HSE06 predicts that Ge_La-F_O in hexagonal La₂O₃ (space group No. 164) (charge +1, spin 1/2, on the O site with 6 La at a mean 2.73 Å, about Cs symmetry, nucleus: F with 5 La at 2.54 to 2.91 Å, part of the defect, 3.3 Å from the atom with the most spin) (remark: this charge is never the stable one) has a Voronoi atomic spin population ρ of 0.016 electrons and an integrated p spin density inside the atomic PAW sphere of 0.002 electrons.
r2SCAN gives cleavage on the (100) plane of ZnTe (space group F-43m) (cut between atomic planes 1.53 Å apart, with Zn outermost on one side and Te on the other) (remark: may depend on the slab's thickness; on a k-mesh that may miss the band edges) a calculated bandgap after rigid cleavage with the two halves far apart of 0.00 eV.
PBEsol gives a (001)-oriented BaTiO₃/BaZrO₃ perovskite superlattice (3 and 1 cation planes in turn, stress-free, space group Pmc21, pseudocubic axes a ≤ b, single domain at 0 K and fixed strain) (remark: the same calculation in r2SCAN+rVV10 missed its lab check; the cell is polar, so this may be a frozen ferroelectric's response) a dielectric constant κ normal to the layers, averaged over the field range ±1 MV/cm of 91.9, an out-of-plane polarisation induced by a field of 1 MV/cm of 8.05 μC/cm² and an energy stored per unit volume at 1 MV/cm along the layer normal of 3.84 J/cm³.
r2SCAN+rVV10 predicts that the reaction O-AlMeCl* + N2O → O-AlCl(OMe)* + N2 (oxidant's insertion; following O-H* + AlMe2Cl → O-AlMeCl* + CH4; the grafted Al is bonded to one O and one OH of the surface) on (101) surface of α-cristobalite SiO₂ with 4.9 Q³ silanols per nm² (simulation cell of area 1.63 nm²) has a saddle-point distance R(Al···O) of the bond formed in the reaction of 1.88 Å, a saddle-point distance R(C···O) of the bond formed in the reaction of 2.23 Å, a TS bond length of the scissile Al-C bond of 2.09 Å, a TS bond length of the scissile O-N bond of 1.52 Å and a lower limit for the imaginary reaction-coordinate frequency of the activated complex of 746 cm⁻¹.
r2SCAN ΔSCF gives an O atom (neighbours Ga at 1.90 Å (which has 4 O), Ga at 1.93 Å (4 O), Zn at 2.04 Å (4 O), In at 2.33 Å (5 O); 3.16 Å from the defect) at an O vacancy (charge 0; the missing O was bonded to 2 In and 2 Zn; nearest metals In at 1.5 Å, Zn at 1.8 Å, Zn at 2.2 Å, Ga at 3.0 Å and In at 3.1 Å) in amorphous oxide with a metal composition of In:Ga:Zn = 1:1:4 (remark: not checked against measurements; a learned potential made the glass) an O 1s core-level binding energy shift relative to the O average in the defect-free film of 0.70 eV.
HSE06-D3(BJ)//r2SCAN+rVV10 with a ωB97M-V cluster correction gives the reaction N-SiBr3* + NH3 → N-SiBr2(NH2)* + HBr (co-reactant's ligand exchange; following N-H* + SiBr4 → N-SiBr3* + HBr; the grafted Si is bonded to one NH of the surface) on β-Si₃N₄(0001) with NH₂ at 6.0 × 10¹⁴ cm⁻² and NH at 6.0 × 10¹⁴ cm⁻² (simulation cell of area 1.50 nm²) (remark: not checked against measurements) an energy change on reactant adsorption (adsorbed minus separated) of -0.37 eV, an overall reaction energy ΔE (isolated reactants → isolated products) of 0.27 eV, a ΔE (separated reactants → adsorbed products, before desorption) of -0.07 eV and a ΔE_des (gaseous product) of 0.34 eV.
r2SCAN gives the antipolar Pbca phase of HfO₂ with La substituted on 6.25% of the cation sites and 1.56% of the O sites vacant for charge compensation (in-plane lattice fixed to the polar phase's (111) plane at 0% biaxial strain, most stable orientation of this phase, one Hf₃₀La₂O₆₃ special quasirandom structure) (remark: not checked against measurements) a ΔE relative to the polar Pca2_1 film of -7.8 meV per formula unit.
RPBE//rev-vdW-DF2 gives PtF₂* dissociation to PtF* + F* at the (111) surface of platinum (remark: this method puts whole depositions too far uphill) a reaction energy with each species adsorbed separately of -0.24 eV.